Simulation summary

MACE-MPA-0 (machine-learned potential) predicts that C incorporated on the P sublattice (site 4 of 5) in In5GaP5As (space group No. 156) (1 in 20) has a ΔE_sub of 2.7 eV. PBEsol+D3 predicts that CsPo (space group No. 194) (remark: without LO-TO splitting) has an ω_max(Γ) of 68 cm^-1. HSE06 gives the (11-20) surface of BaSrPBr (space group R3m) (9.0 Å film) an ionization potential of 3.6 eV. HSE06 gives the BaCu2Al (10-10) surface (space group No. 166) (6.2 Å film) (remark: doubtful: it includes the strain energy of another functional's geometry) a surface formation energy of 1.0 J m-2. r2SCAN predicts that the (100) surface of CdTe (space group Pmmn) (11.5 Å film) has a conduction band minimum below the vacuum level of 3.9 eV. Experimentally, CdTe (F-43m) has an electron affinity of 4.28 eV (p-type). HSE06 gives ZnCd3Ge4N8 (space group No. 1) a mixing energy relative to ZnGeN2 and CdGeN2 in the Pna21 structure of 14.71 meV/atom. r2SCAN gives the (10-11) surface of CaMg2P2O8 (space group P-3) (3.8 Å film) an ionization potential of 7.5 eV. LDA gives a nanosheet of PbAt2 (space group No. 166) (3 layers) a calculated bandgap energy of 1.7 eV. PBEsol gives SrSnTeO6 (space group P312) a direction-averaged hole mass mh (harmonic mean) of 4.043 mₑ, a polycrystalline shear modulus in the Voigt-Reuss-Hill approximation of 45.30 GPa, a VRH Young's modulus of 117.2 GPa, a second-order elastic constant C11 of 214.4 GPa and a second-order elastic constant C12 of 103.9 GPa. PBEsol gives the MnSb2 (001) surface (space group No. 205) (9.7 Å film) a net magnetization of 0.8 μB per atom. HSE06 gives Fe substituting for Cu in delafossite LaCuO2 (space group R-3m) (1 in 8) a total spin magnetic moment of the cell of 3 μ_B and a maximum local spin moment of 3.033 μ_B. HSE06 predicts that the (100) surface of SrPdAgAs2 (space group P4/nmm) (4.4 Å film) has a DOS near EF (about ±0.2 eV) of 0.318 states/eV per atom.